DFT results

LAK on r2SCAN geometries gives an In atom (bonded to 5 O; 3.20 Å from the defect) at an O vacancy (charge 0; the missing O was bonded to 2 Ga and 1 Zn; nearest metals In at 2.1 Å, Zn at 2.1 Å, Ga at 2.2 Å, Ga at 2.9 Å and In at 3.2 Å) in amorphous InGaZnO4 (remark: such values missed their lab check, which had only other elements; a learned potential made the glass) a ¹¹⁵In nuclear quadrupole coupling constant (C_Q) of 153 MHz.

ωB97M-V//r2SCAN+rVV10 predicts that the reaction O-H* + SiMe3(NEt2) → O-SiMe3* + HNEt2 (SiMe3(NEt2) = (diethylamino)trimethylsilane) on amorphous SiO2 with 4.1 OH per 100 Å² of surface (surface cell area 1.45 nm²) (remark: r2SCAN+rVV10 missed its lab check on barriers; one patch of a glass that a learned potential made; the adsorbed and transition states count from slightly different forms of the surface; the reference surface relaxed to a lower form; the slab has a lower form) has a barrier height measured from the adsorbed state of 0.33 eV.